DFT results

RbIF2 in No. 58 | r2SCAN+rVV10 | enthalpy of formation: -1.98 eV/atom
WAlC2 in No. 187 | r2SCAN meta-GGA | enthalpy of formation: 0.24 eV/atom
Pb4ZnTe5 in P3m1 | r2SCAN meta-GGA | enthalpy of formation: -0.48 eV/atom
ReTc5Sn2As12 in No. 42 | r2SCAN+rVV10 | enthalpy of formation: -0.27 eV/atom
cubic perovskite lead metagermanate | r2SCAN meta-GGA | enthalpy of formation: -1.44 eV/atom
ErOBr in No. 166 | r2SCAN+rVV10 | enthalpy of formation: -3.31 eV/atom
Na3LaS3 in No. 214 | r2SCAN meta-GGA | enthalpy of formation: -1.69 eV/atom
CdSb2Br2 in No. 164 | r2SCAN+D4 | enthalpy of formation: -0.60 eV/atom
Be(OH)F in R3 | r2SCAN+rVV10 | enthalpy of formation: -2.48 eV/atom
PbO2 (plumbic oxide) in No. 164 | r2SCAN meta-GGA | enthalpy of formation: -0.82 eV/atom; vs observed: PbO2 (rutile, P42/mnm): formation enthalpy = -277 kJ/mol (298 K)
ScNi4P2 in No. 136 | GGA-PBEsol | enthalpy of formation: -0.91 eV/atom
TlGaO2 in Ima2 | r2SCAN meta-GGA | enthalpy of formation: -1.57 eV/atom
SrBi2O4 in No. 12 | r2SCAN+rVV10 | enthalpy of formation: -1.90 eV/atom
ScTaO4 (scandium orthotantalate) in No. 65 | GGA-PBEsol | enthalpy of formation: -3.21 eV/atom
TiCrP in P-62m | r2SCAN meta-GGA | enthalpy of formation: -0.94 eV/atom
TcH2 in No. 225 | r2SCAN meta-GGA | enthalpy of formation: 0.16 eV/atom
Pd4As in No. 114 | r2SCAN meta-GGA | enthalpy of formation: -0.30 eV/atom
KNa2Cu3Sb2 in R-3m | r2SCAN+rVV10 | enthalpy of formation: -0.28 eV/atom
LiNi2Ge2 in No. 164 | r2SCAN meta-GGA | enthalpy of formation: -0.30 eV/atom
CaAgBi in No. 58 | r2SCAN meta-GGA | enthalpy of formation: -0.62 eV/atom
SrCa2(O2)3 in No. 5 | r2SCAN meta-GGA | enthalpy of formation: -2.11 eV/atom
NaNO3 (nitrate of soda) in No. 190 | r2SCAN meta-GGA | enthalpy of formation: -0.96 eV/atom; vs observed: NaNO3 (R-3c): formation enthalpy = -468 kJ/mol (298 K)
Li2AuPSe4 in No. 82 | r2SCAN meta-GGA | enthalpy of formation: -0.57 eV/atom
IrReAs2Te2 in P-1 | r2SCAN+rVV10 | enthalpy of formation: -0.31 eV/atom
ScRhH2 in No. 123 | r2SCAN meta-GGA | enthalpy of formation: -0.63 eV/atom
Li3LuI6 in C2/m | r2SCAN+rVV10 | enthalpy of formation: -1.42 eV/atom
K2Ga6Ge in No. 175 | GGA-PBE | enthalpy of formation: 0.12 eV/atom
ZrPtSn in F-43m | r2SCAN+rVV10 | enthalpy of formation: -1.15 eV/atom
K3PtC2 in No. 162 | r2SCAN meta-GGA | enthalpy of formation: -0.12 eV/atom
TiTaRu2 in No. 166 | r2SCAN meta-GGA | enthalpy of formation: -0.60 eV/atom
LiAg3Br4 in No. 221 | r2SCAN+rVV10 | enthalpy of formation: -0.74 eV/atom
CaYOs4 in No. 216 | r2SCAN meta-GGA | enthalpy of formation: -0.08 eV/atom